Calculated properties

formula & system & functional & remark & ¹⁷O quadrupole coupling constant (C_Q) [MHz] & quadrupolar asymmetry \\
\hline
In-Ga-Zn oxide (amorphous, 1:2:1 metal atomic ratio) & O atom (bonded to 3 Ga; 3.63 Å from the defect) at an O vacancy holding two H (charge 0; as two H on metals; the missing O was bonded to 1 Ga and 3 Zn; nearest metals Zn at 1.7 Å, Zn at 1.9 Å, Zn at 1.9 Å, Ga at 2.4 Å and In at 3.5 Å) & r2SCAN meta-GGA & such values missed their lab check; a learned potential made the glass; includes a lasting rearrangement of the glass & 5.47 & 0.40 \\